DFT (r2SCAN) predicts that the (N_O–Ta_Hf) defect complex in monoclinic hafnium(IV) oxide (on O bonded to 4 Hf at 2.20 Å on average, magnetization 1 μB per cell at charge -1 and 2 μB per cell at charge -2) (remark: the pair isn't bound at some charges; one charge would lose its carrier to a band; from an extrapolated curve; such values missed their lab check) has a Franck–Condon relaxation energy in charge state -2 after a vertical transition from charge state -1 of 0.54 eV and an electron–phonon coupling strength (Huang–Rhys factor) in charge state -2, from the geometry of charge state -1 of 10.

hybrid DFT (HSE06) predicts that the (Al_Si–Fᵢ) defect complex in 4H-carborundum (Si_h site, net magnetic moment 0 μB at q = 0 and 1 μB at q = -1, not the lowest-energy form but a metastable one at q = 0) (remark: one charge is never the lowest (negative U); from an extrapolated curve; such values missed their lab check) has a Franck–Condon relaxation energy in charge state -1 after a vertical transition from charge state 0 of 4.09 eV.

hybrid DFT (HSE06) gives an Agᵢ center in sapphire (aluminum(III) oxide) (net magnetization 2 μB (q = +3), 1 μB (q = +2)) (remark: the same atoms are lower as another defect; such values missed their lab check) a Franck–Condon relaxation energy in charge state +3 after a vertical transition from charge state +2 of 1.13 eV, an electron–phonon coupling strength (Huang–Rhys factor) in charge state +3, from the geometry of charge state +2 of 16, a ħΩ (charge +3, +3/+2 configuration coordinate) of 60 meV, a Franck–Condon relaxation energy in charge state +2 after a vertical transition from charge state +3 of 1.23 eV, an electron–phonon coupling strength (Huang–Rhys factor) in charge state +2, from the geometry of charge state +3 of 17 and a ħΩ (charge +2, +3/+2 configuration coordinate) of 62 meV.

DD-r²SCAN predicts that the (Bi_Si–Pt_Si) defect complex in elemental silicon (Si) (spin-polarized, total moment 1 μB at charge state 0 and 0 μB at charge state -1, not the lowest-energy structure but a metastable one at charge state -1) (remark: the spin is unsure; such values missed their lab check) has a Franck–Condon relaxation energy in charge state 0 after a vertical transition from charge state -1 of 0.07 eV, an electron–phonon coupling strength (Huang–Rhys factor) in charge state 0, from the geometry of charge state -1 of 4.0, a ħΩ (charge 0, 0/-1 configuration coordinate) of 18 meV, a Franck–Condon relaxation energy in charge state -1 after a vertical transition from charge state 0 of 0.07 eV, an electron–phonon coupling strength (Huang–Rhys factor) in charge state -1, from the geometry of charge state 0 of 4.0 and a ħΩ (charge -1, 0/-1 configuration coordinate) of 18 meV.

hybrid DFT (HSE06) predicts that an In_C center in diamond (carbon) (net magnetization 1 μB (q = 0), 0 μB (q = -1)) (remark: such values missed their lab check) has a Franck–Condon relaxation energy in charge state 0 after a vertical transition from charge state -1 of 0.17 eV, an electron–phonon coupling strength (Huang–Rhys factor) in charge state 0, from the geometry of charge state -1 of 2.3, a ħΩ (charge 0, 0/-1 configuration coordinate) of 76 meV, a Franck–Condon relaxation energy in charge state -1 after a vertical transition from charge state 0 of 0.18 eV, an electron–phonon coupling strength (Huang–Rhys factor) in charge state -1, from the geometry of charge state 0 of 2.3 and a ħΩ (charge -1, 0/-1 configuration coordinate) of 82 meV.

HISS gives the (Ge_Ga–Li_Ga) defect complex in gallium mononitride (GaN) (net magnetization 2 μB (q = +1), 1 μB (q = 0)) (remark: such values missed their lab check) a Franck–Condon relaxation energy in charge state +1 after a vertical transition from charge state 0 of 0.80 eV, an electron–phonon coupling strength (Huang–Rhys factor) in charge state +1, from the geometry of charge state 0 of 19, a ħΩ (charge +1, +1/0 configuration coordinate) of 37 meV, a Franck–Condon relaxation energy in charge state 0 after a vertical transition from charge state +1 of 0.93 eV, an electron–phonon coupling strength (Huang–Rhys factor) in charge state 0, from the geometry of charge state +1 of 19 and a ħΩ (charge 0, +1/0 configuration coordinate) of 46 meV.

hybrid DFT (HSE06) gives a N_O center in argutite (germanium(IV) oxide) (net magnetization 1 μB (q = 0), 0 μB (q = -1)) (remark: such values missed their lab check) a Franck–Condon relaxation energy in charge state 0 after a vertical transition from charge state -1 of 1.18 eV, an electron–phonon coupling strength (Huang–Rhys factor) in charge state 0, from the geometry of charge state -1 of 21, a ħΩ (charge 0, 0/-1 configuration coordinate) of 48 meV, a Franck–Condon relaxation energy in charge state -1 after a vertical transition from charge state 0 of 1.19 eV, an electron–phonon coupling strength (Huang–Rhys factor) in charge state -1, from the geometry of charge state 0 of 20 and a ħΩ (charge -1, 0/-1 configuration coordinate) of 51 meV.

DFT (r2SCAN) gives a Se_O center in bixbyite diindium trioxide (net magnetization 0 μB (q = +2), 1 μB (q = +1)) (remark: one charge is never the lowest (negative U); such values missed their lab check) a Franck–Condon relaxation energy in charge state +2 after a vertical transition from charge state +1 of 1.47 eV, an electron–phonon coupling strength (Huang–Rhys factor) in charge state +2, from the geometry of charge state +1 of 45, a ħΩ (charge +2, +2/+1 configuration coordinate) of 30 meV and a ħΩ (charge +1, +2/+1 configuration coordinate) of 18 meV.